Al3Si2C2N3 (R3m, No. 160)
functional: HSEsol
calculated smallest valence-to-conduction band separation at the same k-point: 4.68 eV
density: 3.29 g/cm3
energy relative to competing phases: 31 meV atom⁻¹